r²SCAN run on C at the coincidence interface of Cu(111) with C-terminated 3C-SiC(-1-1-1), most stable site, one solute atom per 0.72 nm², matched at 13:9 surface cells, rotated by 13.9°, SiC strained by -1.4% and -1.4% (remark: an idealized interface, with no sites tried inside the SiC) finished: distance from the C solute to the nearest C atom = 1.43 angstrom, shortest C-Cu distance from the solute = 1.96 angstrom, QTAIM charge of the C solute = -0.59 e, carbon solute atomic volume from Voronoi analysis = 9.4 Å^3